Crystal  Symmetry  System  Theory  Remark  Result
VHfS<sub>4</sub>  C2/m  two-dimensional structure, 1-layer  PBE+D3(BJ)  -  energy of cleavage 0.49 J m⁻²
MgZnSSe  P3m1  (11-20) surface, 8.1 Å film  RPBE+D3  doubtful: it includes the strain energy of another functional's geometry  surface formation energy 0.46 J m⁻²